First-principles data

crystal & functional & result \\
\hline
cubic SrTiO$_{3}$(100)/cubic Si(100) & r²SCAN+rVV10 & shortest distance across 1.73 Å; interface dipole -3.86 eV \\
I4/mmm In(101) on Fd-3m ZnFe2O4(111) & r²SCAN+rVV10 & shortest distance across 2.14 Å; interface dipole -1.20 eV \\
cubic VN(100)/orthorhombic BaCu$_{2}$Se$_{2}$(100) & r²SCAN+rVV10 & shortest distance across 1.85 Å; interface dipole -0.869 eV \\
orthorhombic ZrSi(010)/cubic SrS(100) & r²SCAN+rVV10 & shortest distance across 2.74 Å; interface dipole 1.27 eV \\
Fm-3m KBr(100) on Pn-3m SiC2N4(100) & r²SCAN+rVV10 & shortest distance across 2.34 Å; interface dipole -2.49 eV \\
tetragonal In(110)/cubic Li$_{3}$Sb(111) & r²SCAN+rVV10 & shortest distance across 2.88 Å; interface dipole 1.39 eV \\
monoclinic MoTe$_{2}$(001)/cubic K$_{2}$Se(111) & r²SCAN+rVV10 & shortest distance across 3.40 Å; interface dipole 1.43 eV \\
hexagonal MoP(10-11)/TiO$_{2}$(100) (P4$_{2}$/mnm) & r²SCAN+rVV10 & shortest distance across 2.04 Å; interface dipole -0.964 eV \\
P63/mmc Zn(0001) on F-43m BeS(111)B & r²SCAN+rVV10 & shortest distance across 2.28 Å; interface dipole -0.645 eV \\
hexagonal Ti$_{5}$Si$_{3}$(10-10)/orthorhombic MgSiN$_{2}$(010) & r²SCAN+rVV10 & shortest distance across 1.93 Å; interface dipole 0.209 eV \\
hexagonal Be(10-10)/orthorhombic Mg$_{2}$SiO$_{4}$(100) & r²SCAN+rVV10 & shortest distance across 1.65 Å; interface dipole 1.95 eV \\
P4/mmm TiAl(110) on Fm-3m Li3Sb(111) & r²SCAN+rVV10 & shortest distance across 2.51 Å; interface dipole 1.52 eV \\
cubic FeRh(110)/4H SiC(10-10) & r²SCAN+rVV10 & shortest distance across 2.06 Å; interface dipole -0.145 eV \\
R-3m Sb(0001) on P63mc AlN(11-20) & r²SCAN+rVV10 & shortest distance across 2.21 Å; interface dipole -0.00804 eV \\
cubic Rh(100)/cubic BaO(100) & r²SCAN+rVV10 & shortest distance across 2.22 Å; interface dipole 3.53 eV \\
Fm-3m AgBr(110) on Ia-3d Y3Al5O12(110) & r²SCAN+rVV10 & shortest distance across 2.16 Å \\
tetragonal TaP(001)/cubic BaSnO$_{3}$(110), coincidence cell 3 & r²SCAN+rVV10 & shortest distance across 1.84 Å; interface dipole 0.590 eV \\
tetragonal CuMnAs(001)/cubic NaBr(100) & r²SCAN+rVV10 & shortest distance across 2.95 Å; interface dipole 1.51 eV \\
cubic Al(100)/cubic Ge(100) & r²SCAN+rVV10 & shortest distance across 2.62 Å; interface dipole -0.229 eV \\
tetragonal In(101)/hexagonal GaN(0001)B, coincidence cell 4 & r²SCAN+rVV10 & shortest distance across 2.26 Å \\
tetragonal Pt$_{2}$Si(101)/tetragonal ZrO$_{2}$(001) & r²SCAN+rVV10 & shortest distance across 1.75 Å; interface dipole 0.862 eV \\
W(110) (Pm-3n)/cubic Ge(110), coincidence cell 2 & r²SCAN+rVV10 & shortest distance across 2.46 Å; interface dipole -0.426 eV \\
cubic NaCl(100)/cubic ZnAl$_{2}$O$_{4}$(100) & r²SCAN+rVV10 & shortest distance across 2.13 Å; interface dipole -2.13 eV \\
orthorhombic AuSn$_{4}$(001)/trigonal La$_{2}$O$_{3}$(0001) & r²SCAN+rVV10 & shortest distance across 2.12 Å; interface dipole 0.803 eV \\
cubic ThN(100)/cubic CaS(100) & r²SCAN+rVV10 & shortest distance across 2.62 Å; interface dipole 0.236 eV \\
tetragonal ZrS(001)/hexagonal GaN(10-10) & r²SCAN+rVV10 & shortest distance across 2.07 Å; interface dipole -0.733 eV \\
P63/mmc PdTe(10-10) on Pm-3m BaZrO3(110) & r²SCAN+rVV10 & shortest distance across 3.23 Å; interface dipole -0.459 eV \\
cubic LaPb$_{3}$(100)/cubic CaO(100) & r²SCAN+rVV10 & shortest distance across 2.66 Å; interface dipole 1.86 eV \\
W(100) (Im-3m)/cubic ZnTe(100), coincidence cell 2 & r²SCAN+rVV10 & shortest distance across 2.63 Å; interface dipole 0.967 eV \\
cubic TbHg(100)/cubic KF(100) & r²SCAN+rVV10 & shortest distance across 2.35 Å; interface dipole 3.71 eV \\
P6/mmm HfB2(0001) on 4H SiC(0001)B, fit 3 & r²SCAN+rVV10 & shortest distance across 2.40 Å; interface dipole -0.308 eV \\
hexagonal Co(10-10)/cubic LiF(100) & r²SCAN+rVV10 & shortest distance across 2.37 Å; interface dipole 1.32 eV \\